We ran r2SCAN+rVV10 on Cs1 Hg1 Se2 Tl1 (No. 13) and found that its principal component of the electric field gradient at the selenium site is 30.2 ×10²¹ V/m² and its EFG asymmetry (Se) is 0.34.
We ran r2SCAN+rVV10 on H6 I1 Li1 Si1 (No. 1) and found that its principal component of the electric field gradient at the lithium site is 0.13 ×10²¹ V/m², its EFG asymmetry (Li) is 0.09, its modulus of the lithium nuclear quadrupole coupling e²Qq/h is 0.126 MHz, its position of the highest-frequency peak in the lithium NQR spectrum is 0.063 MHz, its principal component of the electric field gradient at the silicon site is 0.66 ×10²¹ V/m² and its EFG asymmetry (Si) is 0.97.
When TiVAs (Pnma) is calculated with r²SCAN, the principal component of the electric field gradient at the titanium site is -1.60 ×10²¹ V/m², the EFG asymmetry (Ti) is 0.86, the modulus of the titanium nuclear quadrupole coupling e²Qq/h is 9.56 MHz, the position of the highest-frequency peak in the titanium NQR spectrum is 1.89 MHz, the principal component of the electric field gradient at the vanadium site is -3.30 ×10²¹ V/m² and the EFG asymmetry (V) is 0.36.
When Al1 B2 Co1 Mn1 (No. 38) is calculated with r²SCAN, the principal component of the electric field gradient at the manganese site is 1.95 ×10²¹ V/m², the EFG asymmetry (Mn) is 0.66, the modulus of the manganese nuclear quadrupole coupling e²Qq/h is 15.6 MHz, the position of the highest-frequency peak in the manganese NQR spectrum is 4.36 MHz, the principal component of the electric field gradient at the cobalt site is -2.06 ×10²¹ V/m² and the EFG asymmetry (Co) is 0.38.